First-principles data

Within PET-OMat-S (machine-learned potential), HfTi<sub>3</sub>V<sub>8</sub>N<sub>4</sub> (space group I4mm) (remark: without LO-TO splitting) is found to have a maximum zone-center phonon frequency (no LO-TO splitting) of 634 cm⁻¹.
Within HSE06, SrMoFeP<sub>2</sub> (space group I-4m2) (remark: without LO-TO splitting) is found to have a maximum zone-center phonon frequency (no LO-TO splitting) of 367 cm⁻¹.
LiCaBN<sub>2</sub> (space group I-4m2) was studied in LDA (remark: without LO-TO splitting), where its maximum zone-center phonon frequency (no LO-TO splitting) equals 1708 cm⁻¹.
CS<sub>14</sub> (space group R-3m) was studied in PBEsol+D3(BJ) (remark: without LO-TO splitting), where its maximum zone-center phonon frequency (no LO-TO splitting) equals 1523 cm⁻¹.